Within r²SCAN+DMFT at 600 K with J = 0.2 eV and a fixed double counting, paramagnetic, with an assumed rate for phonons, Nd<sub>2</sub>CoN<sub>3</sub> (Immm) (j: 0.2, double counting: fixed, bands: r2scan, kelvin: 600) (remark: with mostly assumed scattering) is found to have a DMFT-calculated dc resistivity in the PM phase at 600 K of 95 μΩ·cm and a Seebeck coefficient S of the paramagnetic phase at T = 600 K from DMFT of 12.1 μV/K.

Within r²SCAN+DMFT at 600 K with a fixed double counting, paramagnetic, with an assumed rate for phonons, Mn<sub>2</sub>Ga<sub>5</sub> (P4/mbm) is found to have a DMFT-calculated dc resistivity in the PM phase at 600 K of 159 μΩ·cm and a Seebeck coefficient S of the paramagnetic phase at T = 600 K from DMFT of -3 μV/K.

Within r²SCAN+DMFT at 600 K with U = 0.5 eV, J = 0.1 eV and a fixed double counting, paramagnetic, with an assumed rate for phonons, Fe3Co5 (Cmmm) (u: 0.5, j: 0.1, double counting: fixed, bands: r2scan, kelvin: 600) (remark: with mostly assumed scattering) is found to have a DMFT-calculated dc resistivity in the PM phase at 600 K of 21 μΩ·cm and a Seebeck coefficient S of the paramagnetic phase at T = 600 K from DMFT of -13 μV/K.

dicalcium ruthenate (P2<sub>1</sub>/c) (u: 5.2, double counting: following, bands: r2scan, kelvin: 600) was studied in r²SCAN+DMFT at 600 K with U = 5.2 eV, paramagnetic, with an assumed rate for phonons, where its DMFT-calculated dc resistivity in the PM phase at 600 K equals 411 μΩ·cm.

Within r²SCAN+DMFT at 600 K with J = 1.4 eV and a fixed double counting, paramagnetic, with an assumed rate for phonons, MnNiSi<sub>2</sub> (P2<sub>1</sub>) (j: 1.4, double counting: fixed, bands: r2scan, kelvin: 600) is found to have a DMFT-calculated dc resistivity in the PM phase at 600 K of 300 μΩ·cm.

Within r²SCAN+DMFT at 600 K with a fixed double counting, paramagnetic, with an assumed rate for phonons, MnPtZn<sub>2</sub> (Pmmn) is found to have a DMFT-calculated dc resistivity in the PM phase at 600 K of 154 μΩ·cm and a Seebeck coefficient S of the paramagnetic phase at T = 600 K from DMFT of 13 μV/K.

Within r²SCAN+DMFT at 600 K, paramagnetic, with an assumed rate for phonons, CaCoN (P4<sub>2</sub>/mmc) (double counting: following, bands: r2scan, kelvin: 600) is found to have a DMFT-calculated dc resistivity in the PM phase at 600 K of 141 μΩ·cm and a Seebeck coefficient S of the paramagnetic phase at T = 600 K from DMFT of 6 μV/K.

Mn<sub>3</sub>Fe<sub>3</sub>Ga<sub>2</sub> (Pmmm) was studied in r²SCAN+DMFT at 600 K with a fixed double counting, paramagnetic, with an assumed rate for phonons, where its DMFT-calculated dc resistivity in the PM phase at 600 K equals 142 μΩ·cm and its Seebeck coefficient S of the paramagnetic phase at T = 600 K from DMFT equals 0.0 μV/K.

Within r²SCAN+DMFT at 600 K with J = 1.1 eV and a fixed double counting, paramagnetic, with an assumed rate for phonons, hexagonal Mn5Si3 (P63/mcm) (j: 1.1, double counting: fixed, bands: r2scan, kelvin: 600) is found to have a DMFT-calculated dc resistivity in the PM phase at 600 K of 196 μΩ·cm and a Seebeck coefficient S of the paramagnetic phase at T = 600 K from DMFT of -3.3 μV/K.

Within r²SCAN+DMFT at 600 K with J = 0.85 eV and a fixed double counting, paramagnetic, with an assumed rate for phonons, Mn<sub>6</sub>RuRh (P4/mmm) (j: 0.85, double counting: fixed, bands: r2scan, kelvin: 600) is found to have a DMFT-calculated dc resistivity in the PM phase at 600 K of 120 μΩ·cm and a Seebeck coefficient S of the paramagnetic phase at T = 600 K from DMFT of -4 μV/K.

Within r²SCAN+DMFT at 600 K with no U on the anions and a fixed double counting, paramagnetic, with an assumed rate for phonons, RbMn<sub>2</sub>Se<sub>4</sub> (P2/m) (double counting: fixed, bands: r2scan, kelvin: 600) is found to have a DMFT-calculated dc resistivity in the PM phase at 600 K of 492 μΩ·cm and a Seebeck coefficient S of the paramagnetic phase at T = 600 K from DMFT of -49.8 μV/K.

Mn3Fe (Immm) (j: 0.9, double counting: fixed, bands: r2scan, kelvin: 600) was studied in r²SCAN+DMFT at 600 K with J = 0.9 eV and a fixed double counting, paramagnetic, with an assumed rate for phonons, where its DMFT-calculated dc resistivity in the PM phase at 600 K equals 113 μΩ·cm and its Seebeck coefficient S of the paramagnetic phase at T = 600 K from DMFT equals 1 μV/K.

Co<sub>7</sub>Ni<sub>6</sub> (R-3m) (j: 0.2, double counting: fixed, bands: r2scan, kelvin: 600) was studied in r²SCAN+DMFT at 600 K with J = 0.2 eV and a fixed double counting, paramagnetic, with an assumed rate for phonons, where its DMFT-calculated dc resistivity in the PM phase at 600 K equals 45 μΩ·cm.

Within r²SCAN+DMFT at 600 K with J = 0.9 eV and a fixed double counting, paramagnetic, with an assumed rate for phonons, TaMn<sub>3</sub> (Fm-3m) (j: 0.9, double counting: fixed, bands: r2scan, kelvin: 600) is found to have a DMFT-calculated dc resistivity in the PM phase at 600 K of 96 μΩ·cm and a Seebeck coefficient S of the paramagnetic phase at T = 600 K from DMFT of 9 μV/K.

Within r²SCAN+DMFT at 600 K with a fixed double counting, paramagnetic, with an assumed rate for phonons, Mn<sub>3</sub>CoSi (P2<sub>1</sub>3) (double counting: fixed, bands: r2scan, kelvin: 600) is found to have a DMFT-calculated dc resistivity in the PM phase at 600 K of 113 μΩ·cm and a Seebeck coefficient S of the paramagnetic phase at T = 600 K from DMFT of 0.0 μV/K.

L21 Co<sub>2</sub>FeGa (j: 0.7, double counting: fixed, bands: r2scan, kelvin: 600) was studied in r²SCAN+DMFT at 600 K with J = 0.7 eV and a fixed double counting, paramagnetic, with an assumed rate for phonons, where its DMFT-calculated dc resistivity in the PM phase at 600 K equals 183 μΩ·cm and its Seebeck coefficient S of the paramagnetic phase at T = 600 K from DMFT equals -23 μV/K.